According to DFT (PBE), alpha-cadmium sulphate (Pmn2_1, no. 31) has an energy of formation of -1.34 eV per atom. Measurements on it find a formation enthalpy of -926.17 kJ/mol (298 K). At the DFT (r2SCAN) level, Ir6Sn3Ge2B2 (P-62m) shows an energy of formation of -0.18 eV per atom. At the DFT (r2SCAN) level, Ba4Sc2Si2O11 (R-3m) shows an energy of formation of -3.41 eV per atom. At the DFT (PBE) level, Cu with 0.14% Sn, 100 nm grains and Σ5(100) twist boundaries shows an activation energy of the metal in the covered boundary of 0.972 eV and a segregation energy of -0.733 eV. At the the study of a defect (r²SCAN, against HSE06's band edges) level, a phosphorus substitutional on sulfur in chalcopyrite AgAlS$_{2}$ shows a defect's formation energy in mid-gap, under the growth that favours it of 1.15 eV. According to Golden-rule ionisation rates on PBE orbitals with energies corrected to HSE06, a 32 µm thick 3C-GaN layer doped at 2 × 10¹⁵ cm⁻³ has a holes' ionisation threshold of 4.15 eV. At the DFT (r2SCAN) level, OsPtSi (Pnma) shows a density of 15.16 g/cm³, an energy above competing phases of 184 meV/atom, a cohesive energy of 6.48 eV/atom and a states at Fermi level of 0.59 per eV per atom. At the r²SCAN+rVV10 level, Sr$_{2}$Bi$_{2}$S$_{5}$ (P$\bar{3}$m1) shows a density of 5.22 g/cm³, an energy above competing phases of 57 meV/atom and a cohesive energy of 4.02 eV/atom. According to hybrid DFT (HSE06), Rb$_{2}$Zn$_{3}$S$_{4}$ (Ibam) has a calculated least direct gap of 3.83 eV. According to VASP (RPBE), Pt/Rh(111) at −2% strain, 285 °C has a d-band centre of -2.51 eV, a lowest exchange energy with the second layer of 0.26 eV, a CO adsorption energy of -0.942 eV and a M-CO stretch of atop CO of 499 cm⁻¹. At the DFT (r2SCAN) level, CdP$_{2}$O$_{6}$ (C2/c) shows a calculated least direct gap of 4.93 eV. At the DFT (r2SCAN) level, InSe: monolayer InSe with 2 O and 1 H added, and 1 In and 1 Se removed, structure df2f15 shows an energy from the start of -0.44 eV. According to DFT (r2SCAN), Pd$_{2}$ZrGa(110) (Fm$\bar{3}$m) has a surface energy of 1.44 J/m². At the DD-RSH-CAM with spin-orbit coupling level, gamma-CuI (F-43m) shows a calculated band gap of 3.60 eV. Experiment gives it a band gap of 3.06 eV (sphalerite, 298 K). According to r²SCAN+D4, ZnTe has a density of 5.68 g/cm³ and an energy above competing phases of -381 meV/atom. Measurements on it find a density of 5.636 g/cm³ (cubic, single crystal, 298 K). According to DFT (r2SCAN), K$_{2}$NaScBr$_{6}$ (P2$_{1}$/c) has a density of 3.31 g/cm³, an energy above competing phases of -18 meV/atom and a cohesive energy of 3.45 eV/atom.